HISS run on near-interface O vacancy in SiO₂/GaN(11̄00), at a depth of 1.5 Å in amorphous SiO₂ from interface 1, 2-fold coordinated by Si (remark: one site in one model; one charge is only metastable; the defect moves or rebonds away from this site; a nearby site is lower; a lower state of another sort isn't counted; the same calculation in HSE06 missed its lab check) finished: +2/+1 CTL relative to the GaN VBM = 4.89 eV